DFT results

Compound  Symmetry  Theory  Imaginary part of the interband dielectric function at 0.5 eV  Imaginary part of the interband dielectric function at 0.75 eV  Imaginary part of the interband dielectric function at 1 eV  Imaginary part of the interband dielectric function at 1.25 eV  Imaginary part of the interband dielectric function at 1.5 eV  Imaginary part of the interband dielectric function at 2 eV
In5Sb  Cmmm, No. 65  r²SCAN  114  83  72  60  48  21
BaRhSiN  P4/nmm, No. 129  r²SCAN  35  13  4.3  5.8  8.0  12
Ti3Ta3Ir2  R32, No. 155  r²SCAN  99  57  42  37  41  35
ScHfPd4  C2/m  r²SCAN  59  37  27  18  11  9.7